First-principles data

orthorhombic ordered Ag2In0.5Ga0.5 (Cmcm, #63) by HSE12s → calculated bandgap 0.00 eV
TiRuAl (Amm2), -1.5% uniaxial strain along [001] by rev-vdW-DF2 → calculated bandgap 0.00 eV
monoclinic Cu2TiS3 (copper titanium sulfide) (Cc, #9) by N12 → calculated bandgap 0.57 eV
monoclinic Cd3SbCl3 (Pm, #6) by DFT (PBEsol) → calculated bandgap 0.58 eV
tetragonal Mn-Al compound Mn2Al (I4/mmm, #139), +1% (110) biaxial strain by HSE06 hybrid DFT → calculated bandgap 0.00 eV
orthorhombic NaMg3CdP3 (sodium magnesium cadmium phosphide) (Pmm2, #25) by mBEEF → calculated bandgap 1.26 eV
MoNbAs3 (C2/m), -2.4% biaxial strain in the (100) plane by DFT (PBEsol) → calculated bandgap 0.00 eV
hexagonal ZnTe (zinc telluride) (P63mc, #186), +1% (0001) biaxial strain by PBEsol+D3(BJ) → calculated bandgap 1.12 eV [experiment: unstrained ZnTe (cubic, F-43m): band gap = 2.25 eV (300 K)]